First-principles data

When the (100) surface of ZrNiSi in I4/mmm (11.1 Å film) is calculated with PBEsol+DMFT, the largest long-lived d-shell local moment in the paramagnetic state is 0.121 μB, the maximum instantaneous local moment of a d shell is 1.035 μB and the quasi-particle mass in units of the bare band mass is 1.164. When Sr4STe3 in Cmmm, orthorhombic is calculated with r2SCAN meta-GGA, the theoretical band gap is 2.1 eV. We ran r2SCAN meta-GGA on La2Au3AgAl4 in P-4m2 and found that its a-axis length is 4.459 Å, its c is 10.50 Å, its calculated density is 8.625 g/cc, its mean nearest-neighbour (NN) spacing is 2.740 Å and its average distance from Ag to its 4 nearest neighbors is 2.614 Å. When the neutral tantalum vacancy (VTa) (3-fold site) in Ta2Hf2C3 in R3m, rhombohedral (28-atom cell, from the pure elements) is calculated with GGA-PBEsol, the defect formation enthalpy ΔH_f is 4.4 eV. When a (0001) slab of Pt3Fe in P63/mmc, hexagonal (8.9 Å film) is calculated with TASK (remark: doubtful), the average DOS within approximately ±0.2 eV of the Fermi level is 0.762 states/eV per atom and the spin polarization P close to the Fermi level is -18.26 %. We ran optB88-vdW on a (1 1 0) slab of Al2SiTe in I-42d, tetragonal (14.7 Å film) and found that its theoretical band gap is 0.6 eV. We ran GGA-PBEsol on substitutional sodium on the copper site (NaCu) in CuAu3 in Pm-3m, cubic (1 in 8) and found that its substitution energy is -0.5 eV. We ran GGA-PBEsol on Bi4Ni4Ti3 in I-42m, tetragonal and found that its harmonic average of the effective mass of holes over crystal directions is 0.802 m_0. We ran r2SCAN meta-GGA on substitutional iridium on the copper site (IrCu) in B2 CuPd (1 in 16) and found that its average DOS within approximately ±0.4 eV of the Fermi level is 0.803 states/eV per atom. We ran r2SCAN+SOC on the (100) surface of YbNi2Si2 in I4/mmm (5.8 Å film) and found that its average DOS within approximately ±0.2 eV of the Fermi level is 2.554 states/eV per atom. We ran GGA-PBEsol on Pd2Au3Sn2 in C2/m and found that its lowest zone-centre optic mode frequency (negative when imaginary) is 33.02 cm^-1. We ran r2SCAN meta-GGA on a (1 0 0) slab of URb2O4 in I4/mmm, tetragonal (8.7 Å film) and found that its ionization potential is 3.8 eV. We ran GGA-PBEsol on Pt4SrSb4P2 in Cc, monoclinic and found that its ΔE_f is -0.6 eV/atom. When substitutional antimony on the zirconium site (SbZr) (6-fold site) in AlZr3C2 MAX phase (1 in 18) is calculated with GGA-PBEsol, the substitution energy is 6.7 eV. When In3ZnSc12 in P4/mmm, tetragonal is calculated with r2SCAN meta-GGA, the average DOS within approximately ±0.4 eV of the Fermi level is 1.378 states/eV per atom. We ran HSE06 hybrid DFT on substitutional oxygen on the sulfur site (OS) in luzonite Cu3AsS4 (1 in 16) and found that its average DOS within approximately ±0.4 eV of the Fermi level is 0.013 states/eV per atom. When InAuTe2 in I-42m, tetragonal is calculated with r2SCAN meta-GGA, the V/N is 35 Å^3/atom. We ran HSE12s on a (100)-oriented slab of Ni8Pt2Fe (about 12 Å thick (on the ordered crystal's own axes)) and found that its theoretical band gap is 0.0 eV. We ran r2SCAN meta-GGA on substitutional carbon on the nitrogen site (CN) in Sr4N2BrI in R-3m, rhombohedral (1 in 8) and found that its substitution energy is 3.5 eV. When a (1 1 0) slab of CuNiV2 in P4/mmm, tetragonal (5.3 Å film) is calculated with DFT-LDA, the average DOS within approximately ±0.2 eV of the Fermi level is 1.237 states/eV per atom. We ran r2SCAN meta-GGA on substitutional titanium on the antimony site (TiSb) (6-fold site) in Sb4Te3 in R-3m, rhombohedral (1 in 16) (remark: doubtful: the moment doesn't fit the electron count, so bands are partly filled on this k-mesh) and found that its theoretical HOMO-LUMO energy gap ΔE_HL is 0.000 eV. We ran GGA-PBEsol on IrBa4S6 in R-3c, rhombohedral (remark: doubtful: the average over energy may be far from the value at the Fermi level itself, and can even change the other way) and found that its average DOS within approximately ±0.4 eV of the Fermi level is 0.555 states/eV per atom. We ran HSE06 hybrid DFT on Al3Pt2Ni2Si5 in Fmm2, orthorhombic (remark: doubtful: it includes the strain energy of another functional's geometry) and found that its mixing enthalpy with respect to P4/mmm NiPtAl4 and P4/mmm NiPtSi4 is -120.3 meV/atom. We ran optB88-vdW on PdBr3 in C2/m, monoclinic and found that its ΔE_f is -0.6 eV/atom.